We ran r2SCAN with HSE06 band edges + a polaron self-interaction correction on Hf on Al's site in InAl3As4 [P-43m] (an ordered alloy, in the growth that favours it most, with chemical potentials relative to the elements of -1.52 eV for Hf and -0.47 eV for Al) (remark: not checked against measurements) and found that its formation energy E$_f$ of the defect with charge 0 for a Fermi level at the top of the valence band is 2.31 eV.

We ran optB88-vdW//rev-vdW-DF2 on the elementary step AlCl2I* + * → AlCl2* + I* on NiAl(100) with Al termination (remark: the same calculation in rev-vdW-DF2 missed its lab check) and found that its barrier height from the adsorbed reactant to the transition state is 0.17 eV and its energy of the activated complex relative to the reactant in the gas phase is -2.80 eV.

When BH$_2$ on the (321) surface of molybdenum precovered with 3.0 (CH$_3$)$_3$CN species per nm² (cell cross-section 1.67 nm^2) is calculated with rev-vdW-DF2 (remark: the layer rearranges into a lower form than its reference; the search may have missed a lower arrangement of the layer), the nearest-neighbour B_ads–Mo_surf distance is 2.29 Å, the nearest-neighbour H_ads–Mo_surf distance is 1.93 Å and the longest B–H bond in the adsorbed species is 1.31 Å.

We ran r²SCAN on an O atom (bonded to 2 In and 1 Zn; 1.42 Å from the defect) at interstitial H (charge +1; as a hydroxyl; nearest metals In at 2.5 Å, In at 2.6 Å, In at 2.6 Å, In at 2.7 Å and In at 3.2 Å) in amorphous In-Ga-Zn oxide (In:Ga:Zn = 10:1:1) (remark: such values missed their lab check; a learned potential made the glass) and found that its NQCC C_Q for ¹⁷O is 5.45 MHz and its asymmetry parameter η of the electric field gradient tensor is 0.69.

When one Au atom adsorbed on the Ag(111) slab with an applied equibiaxial tensile strain of 3% is calculated with RPBE (remark: not checked against measurements), the adatom migration barrier for hopping in the most favourable direction is 0.086 eV.

When complex of one oxygen vacancy and 2 hydrogen atoms near the m-HfO$_2$(001)/a-SiO$_2$ interface (at a depth of 6.2 Å in amorphous SiO$_2$ from interface 1) is calculated with HSE (remark: one site in one model), the net spin magnetic moment in charge state 0 is 0.00 μ_B.

We ran HSE on vanadium (V, which isn't a vacancy) on Si's site next to a vacancy of C in 4H-SiC [P63mc] (4H polytype, charge +1, spin 1, on the hexagonal site of C and the hexagonal site of Si, about C3v symmetry, nucleus: V with 3 C at 2.01 to 2.02 Å, part of the defect and with the most spin) (remark: transition-metal guests' couplings missed their lab check; the orbital term is left out, and may be large) and found that its Fermi contact contribution to the ⁵¹V hyperfine coupling is -42.6 MHz and its A$_{dip}$(⁵¹V) (A$_∥$ = A$_{iso}$ + 2A_dip) is 4.24 MHz.

When the reaction H$_2$O + In(NH$_2$)$_2$(NH$_3$)(NHIn(NH$_2$)$_2$(NH$_3$)) → In(OH)(NH$_2$)$_2$(NH$_3$) + In(NH$_2$)$_3$(NH$_3$) in aqueous solution (in pure water, 1 M undissociated molecules, continuum solvation only) is calculated with ωB97M-V/C-PCM//B3LYP-D4 (remark: checked against only a few measurements), the ΔG$_{rxn}$ at 25 °C is -21.2 kJ/mol.

We ran B2GP-PLYP-D3(BJ)//ωB97X-D3(BJ) on the reaction La(NCO)$_3$(g) + e⁻ → La(NCO)$_2$⁻(g) + NCO(g) (remark: not checked against measurements) and found that its thermochemical reaction threshold ΔE(0 K) is 3.93 eV.

When Ga on As's site near the interface of Al2O3 on cation-terminated In0.5Ga0.5As(001) (7.9 Å into the In0.5Ga0.5As from interface 2, the lower cation-terminated (001) face of In0.5Ga0.5As against Al2O3, at a site bonded to 2 Ga + 2 In) is calculated with TASK (remark: one site in one model; not converged with the cell's size; the same calculation in HSE06 missed its lab check), the disproportionation energy U_eff for 2 D^q → D^(q+1) + D^(q−1), q = +1 is 0.28 eV.

We ran r²SCAN on W solute atom at a CSL interface of Rh(111) and Ti(0001) (1 solute per 1.00 nm², 16:13 surface unit cell match, twist angle 13.9°, Ti strain 1.6% and 1.6%) (remark: not checked against measurements; an idealized interface, with no sites tried inside the Ti; the conductor would break within itself first) and found that its surface segregation energy of the solute at the Ti fracture surface relative to a substitutional site in bulk Rh (negative = favorable) is 3.84 eV.

When the decomposition of SiBrI* into SiI* and Br* over Si/Ti-terminated TiSi$_2$(131) in the C54 phase (lattice constants ordered a < b < c) is calculated with harmonic transition-state theory on optB88-vdW//rev-vdW-DF2 (remark: the same calculation in rev-vdW-DF2 missed its lab check on barriers; a bond is so stretched that an adsorbate may be little more than its pieces; further bonds break past the saddle), the log10 k$_f$(200 °C) in s⁻¹ is 12.0, the log10 k$_f$(300 °C) in s⁻¹ is 12.1 and the log10 k$_f$(400 °C) in s⁻¹ is 12.1.

We ran r²SCAN on a suspended 1.14 nm diameter [110]-oriented nanowire of TiAl [P4/mmm] (Miller indices referred to the four-atom cell, 18 atoms per repeat, Al$_9$Ti$_9$, at 300 K, current parallel to the wire axis) (remark: not checked against measurements; magnetic here, unlike the bulk, perhaps spuriously; another spin state competes) and found that its conductance in the ballistic limit is 4.24 G₀, its G$_{ballistic}$/A is 0.320 ×10¹⁵ S/m², its ratio of ballistic conductance per cross-sectional area to that of the bulk is 0.380, its electrical conductivity normalized to the bulk value for the same constant relaxation time is 0.273 and its percentage of ballistic conductance carried by majority-spin electrons is 53 %.

When diffusion of the pair of substitutional Al and a vacancy on Si sites along the (114)[1-10] symmetric tilt grain boundary in C11b MoSi2 is calculated with r²SCAN (remark: not checked against measurements), the migration energy along [1$\bar{1}$0] is 2.09 eV, the migration energy along [22$\bar{1}$] is 3.46 eV, the minimum migration barrier over directions, relative to the bulk value is 1.49 eV and the migration barrier in the easiest direction minus the bulk's, plus the segregation energy is -0.93 eV.

When an O atom (of a hydroxyl; neighbours Ga at 1.91 Å (which has 4 O), Ga at 1.94 Å (5 O); H at 0.997 Å; 1.0 Å from the defect) at interstitial H (charge +1; as a hydroxyl; nearest metals Ga at 2.4 Å, Ga at 2.5 Å, Ga at 2.5 Å, Zn at 2.6 Å and In at 3.1 Å) in non-crystalline In–Ga–Zn oxide with [In]:[Ga]:[Zn] = 1:3:2 is calculated with r²SCAN (remark: such values missed their lab check; a learned potential made the glass; the sign means little, as η is near 1), the NQCC C_Q for ¹⁷O is -4.76 MHz and the asymmetry parameter η of the electric field gradient tensor is 0.86.

We ran r2SCAN+rVV10 on rev-vdW-DF2 geometries on an ordered monolayer of the phosphonic acid C11H25O4P (R-PO(OH)2 → RPO3H* + H*, R = 11-hydroxyundecyl, H* on a surface anion) on bare wurtzite ZnO(10-10) (2.39 molecules per nm², 2 per cell) (remark: not checked against measurements; protons moved, so the layer isn't quite the equation's product) and found that its energy of reaction per attached molecule starting from the unfunctionalised substrate and the gas (negative if downhill) is -4.33 eV.